Computed values

ordered Cs0.5K0.5ZnP (space group P-3m1, no. 164) was studied in GGA-PBEsol (remark: without LO-TO splitting), where its highest zone-center phonon equals 321 cm⁻¹.
intermetallic Ta2Ti2Ir3Rh (space group Fmmm, no. 69) was studied in MACE-MPA-0 (machine-learned potential) (remark: without LO-TO splitting), where its highest zone-center phonon equals 211 cm⁻¹.
Within LDA, Sc3SbBi2 (space group P-3m1, no. 164) (remark: without LO-TO splitting) is found to have a highest zone-center phonon of 232 cm⁻¹.
CsMgSb (space group P4/nmm) was studied in GGA-PBEsol (remark: without LO-TO splitting), where its highest zone-center phonon equals 253 cm⁻¹.
Within GGA-PBEsol, intermetallic IrNiIn4 (space group P4/mmm, no. 123) (remark: without LO-TO splitting) is found to have a highest zone-center phonon of 184 cm⁻¹.
Within BEEF-vdW, intermetallic TiTaNb2 (space group F-43m, no. 216) (remark: without LO-TO splitting) is found to have a highest zone-center phonon of 207 cm⁻¹.
intermetallic HfAu2Mg (space group P4/mmm, no. 123) was studied in GGA-PBEsol (remark: without LO-TO splitting), where its highest zone-center phonon equals 243 cm⁻¹.
intermetallic LiZrIrSn (space group F-43m, no. 216) was studied in GGA-PBEsol (remark: without LO-TO splitting), where its highest zone-center phonon equals 391 cm⁻¹.
intermetallic VPd2 (space group Immm, no. 71) (-1.6% uniaxial strain along [001]) was studied in GGA-PBEsol (remark: without LO-TO splitting), where its highest zone-center phonon equals 234 cm⁻¹.
Within PET-OMat-S (machine-learned potential), the calcium magnesium phosphide CaMg2P2 (space group P-3m1, no. 164) (-3.6% uniaxial strain along [0001], other dimensions held) (remark: without LO-TO splitting) is found to have a highest zone-center phonon of 324 cm⁻¹.
SrTaP2O8 (space group C2/m, no. 12) (on the lattice of SrVP2O8) was studied in r²SCAN (remark: without LO-TO splitting), where its highest zone-center phonon equals 1221 cm⁻¹.
Within rVV10, SbNS2F6 (space group C2/m, no. 12) (remark: without LO-TO splitting) is found to have a highest zone-center phonon of 1471 cm⁻¹.
Within r²SCAN, HgZn2S2Te (space group P3m1, no. 156) (remark: without LO-TO splitting) is found to have a highest zone-center phonon of 317 cm⁻¹.
Within CHGNet 0.3.0 (machine-learned potential), Zr3MnO (space group Pm-3m) (-1% uniaxial strain along [110]) (remark: without LO-TO splitting) is found to have a highest zone-center phonon of 478 cm⁻¹.
Within GGA-PBEsol, the rubidium magnesium phosphide Rb4MgP2 (space group R-3m, no. 166) (remark: without LO-TO splitting) is found to have a highest zone-center phonon of 462 cm⁻¹.
HfZr2Co3Zn3In3 (space group Imm2, no. 44) (+0.5% biaxial strain in the (001) plane) was studied in PET-MAD-S 1.6 (machine-learned potential) (remark: without LO-TO splitting), where its highest zone-center phonon equals 227 cm⁻¹.